DFT results

With PBE0+D3(BJ), we obtain for Al4La3O12Y (Im-3m, #229) a calculated energy band gap of 5.44 eV.
Calculations on AsSSe2Tl3 (Cm, #8) with DFT (PBE) yield a hole effective mass m_h* harmonically averaged over directions of 0.472 m0 and an excess enthalpy over a mechanical mixture of R3m Tl3AsSe3 and R3m Tl3AsS3 of 0.647 meV per atom.
Calculations on ordered ZnS0.5Se0.5 (P3m1, #156) (under +3% of biaxial strain in the (0001) plane) with B3LYP yield a calculated largest energy gap near the Fermi level of 3.084 eV and a calculated HOMO-LUMO gap of 3.084 eV.
Calculations on ordered Na0.5Li0.5Ta0.5Nb0.5O3 (R3, #146) with HSE06@PBE yield a calculated energy band gap of 5.11 eV.
With DFT (PBEsol), we obtain for a neutral Cu interstitial in alpha-cristobalite SiO2 (P41212) (24-atom cell) a net spin magnetisation per cell of 0.925 Bohr magnetons and a largest single-site spin moment (m_max) of 0.271 Bohr magnetons.
With rSCAN, we obtain for Al2Ni (P-3m1, #164) a density of states N(E) averaged over approximately E_F ± 0.4 eV of 0.398 states/eV per atom.
Calculations on CoPtSi4 (R-3m, #166) with DFT (PBE) yield a density of states N(E) averaged over approximately E_F ± 0.4 eV of 0.207 states/eV per atom.
Calculations on the hexagonal close-packed Al(10-10) surface (7.4 Å film) with DFT (PBEsol) yield a mean nearest-neighbour (NN) spacing of 2.808 angstrom, a geometric slab thickness excluding atomic radii of 5.560 angstrom and a closest atom–atom distance of 2.807 angstrom.